Calculated properties

[DFT (r2SCAN)] Ag2Zn6Ga3 (P-1): states at the Fermi level per eV per atom of its element (Ag 4d) = 0.050, states at the Fermi level per eV per atom of its element (Zn 3d) = 0.008, states at the Fermi level per eV per atom of its element (Ga 4s) = 0.081, states at the Fermi level per eV per atom of its element (Ga 4p) = 0.33